Simulation summary

1. non-crystalline WO3, reaction W-O + H2S → W-SH + H-O of one molecule with one W-O bond, transition structure for scission of a representative 2.02 Å bond in a 170° W–O–W bridge, target W bound to 5 O, departing O to 2 W: r2SCAN+rVV10 (remark: a learned potential made the glass; its cells are open ones, with large voids; the attacked bond doesn't fully break) q_Bader(attacked W) 2.80 e, leaving O Bader charge -1.14 e, Bader charge of the molecule-derived S -0.43 e, Bader charge of the transferred hydrogen 0.59 e